First-principles data

With DFT (PBEsol), we obtain for the neutral point defect Nb_Ta in ordered Ta₀.₅Nb₀.₅W₃ [Cmmm] (supercell size: 32 atoms) a density of states within about 0.4 eV of the Fermi level of 0.419 states/eV per atom.
Calculations on Cl substituting for Te (5-fold site) in Ge2SbTe4 [P-1] (1 in 20) with HSE06 hybrid DFT yield a density of states within about 0.4 eV of the Fermi level of 0.306 states/eV per atom.
Calculations on the (001) surface of UGeO4 [I41/a] (11.0 Å film) with r2SCAN meta-GGA yield a surface energy of 0.92 J/m².
With SOGGA, we obtain for a (010) film of WIrCo2 (about 9 Å thick ({10-10} on the underlying hexagonal axes)) a net moment of 0.18 μB per atom.
With BEEF-vdW, we obtain for TaTi₂Ge₂ [P4/mbm] a volume of 16.2 Å³ per atom.
With r2SCAN meta-GGA, we obtain for SnYSbO₆ [P3̄1m] an energy of formation of -2.37 eV per atom.
Calculations on a (100)-oriented surface of perovskite NbCaO₃ (8.5 Å thick film) with r2SCAN meta-GGA yield a mean distance to the nearest neighbour of 2.039 Å, a distance between the film's outermost nuclei of 7.471 Å and a shortest distance between two atoms of 1.849 Å.
Calculations on the neutral point defect P_Nb (site 2 of 5) in ordered Ta₀.₃₇₅Nb₀.₆₂₅P [Cm] (vs. pure elements, 32 atoms/cell) with DFT (PBEsol) yield a defect formation energy of 4.36 eV.
With r2SCAN meta-GGA, we obtain for the (010) surface of Au3In4Sb2 [Immm] (7.0 Å film) (remark: doubtful: the cell's symmetry or starting geometry may have kept it from a lower structure) a distance between the film's outermost nuclei of 5.212 Å.
With r2SCAN+SOC, we obtain for Ga substituting for Ru in RuB2 [Pmmn] (1 in 8) a density of states within about 0.4 eV of the Fermi level of 0.257 states/eV per atom.
Calculations on a (101̄0)-oriented surface of Pt₅Mo [P6̄2m] (4.1 Å thick film) with MEAM (force field) yield a surface energy of 2.53 J/m².
With r2SCAN+D3(BJ), we obtain for the point defect Cl_S in Sn₃HfS₂Se₆ [P2/m] (1 out of 4) a substitution energy of -0.60 eV.
With optB86b-vdW, we obtain for the (001) surface of CrAl2 [I41/amd] (17.3 Å film) a work function of 4.65 eV.
Calculations on the point defect Te_P (site 2 of 3) in In₆N₂P₃Sb [Pm] (1 out of 6) with DFT (PBEsol) yield a density of states within about 0.4 eV of the Fermi level of 0.175 states/eV per atom.
Calculations on MnK₂I₂Cl₄ [I4/mmm] with N12 yield a hole mass (harmonic mean over directions) of 1.544 m_e and a largest spin moment on one atom of 2.800 μB.
With HISS, we obtain for a (112̄0)-oriented surface of ZnNiCaSr [R3m] (8.3 Å thick film) (remark: doubtful) a density of states within about 0.2 eV of the Fermi level of 0.417 states/eV per atom.
With HSE06 hybrid DFT, we obtain for a neutral In vacancy in SrAu4ZnIn [I-4m2] (28-atom cell, from the pure elements) (remark: doubtful: it includes the strain energy of another functional's geometry) a defect formation energy of 1.19 eV.
With r2SCAN+SOC, we obtain for the point defect Ge_Al in AlHf₃N₂ [P6₃/mmc] (1 out of 8) a density of states within about 0.4 eV of the Fermi level of 0.294 states/eV per atom.
Calculations on the (11-20) surface of BaMg2Zn2Ge2 [R-3m] (4.5 Å film) with HSE06 hybrid DFT yield a computed band gap of 0.52 eV.
Calculations on P substituting for O (next to 3 Nb) in R-Nb2O5 [C2/m] (1 in 30) with DFT-LDA (remark: doubtful: it includes the strain energy of another functional's geometry) yield a substitution energy of 6.83 eV.
With DFT-LDA, we obtain for the point defect Se_S (4-fold site) in Sc₃S₄ [P1̄] (1 out of 16) a density of states within about 0.4 eV of the Fermi level of 0.308 states/eV per atom.
Calculations on the (001) surface of TiNb4C4 [I4/m] (6.7 Å film) with vdW-DF3-opt1 yield a work function of 3.90 eV.
Calculations on a (001)-oriented surface of Ti₅Se₄ [I4/m] (3.4 Å thick film) with r2SCAN meta-GGA yield an electron affinity of 3.68 eV.
With vdW-DF-cx, we obtain for Y substituting for Ba (next to 5 Ba and 4 Ga) in Ba4AuGa [P4/mmm] (1 in 16) a density of states within about 0.4 eV of the Fermi level of 0.879 states/eV per atom.
Calculations on Ag₂GeSiS₄ [Pmn2₁] with r2SCAN meta-GGA yield a lattice constant a of 8.778 Å, a lattice constant b of 6.500 Å, a lattice constant c of 6.088 Å, a density of 4.251 g/cm³, a mean distance to the nearest neighbour of 2.264 Å and a shortest distance between two atoms of 2.109 Å.
Calculations on PbIn₁₉Zr₈Mg₄ [Cm] with HSE06 hybrid DFT yield a density of states within about 0.4 eV of the Fermi level of 0.379 states/eV per atom.
Calculations on Hg₂K₂AsSb [P3m1] with DFT (PBEsol) yield a computed gap between filled and empty levels of 0.000 eV.
With optB88-vdW, we obtain for tetra-auricupride (CuAu) a density of states within about 0.4 eV of the Fermi level of 0.280 states/eV per atom.
Calculations on P substituting for Si in Ni2SiO4 [Fd-3m] (1 in 8) with HSE06 hybrid DFT yield a computed widest gap near the Fermi level of 4.082 eV, a computed gap between filled and empty levels of 0.000 eV, a net spin moment of the cell of 31 μB and a largest spin moment on one atom of 1.714 μB.
With r2SCAN meta-GGA, we obtain for Zn₃HgBe₂S₆ [C2] a computed smallest direct gap of 2.467 eV.
With DFT (PBEsol), we obtain for a (112̄0)-oriented surface of Au₃RbSi [R3m] (13.6 Å thick film) a mean distance to the nearest neighbour of 2.580 Å, a distance between the film's outermost nuclei of 13.76 Å and a shortest distance between two atoms of 2.334 Å.
With r2SCAN meta-GGA, we obtain for Ba3Sr3Sn2PbGe3 [C2] a density of states within about 0.4 eV of the Fermi level of 0.366 states/eV per atom and an energy of mixing from BaSrSnGe and BaSrPbGe in the Amm2 structure of 0.181 meV/atom.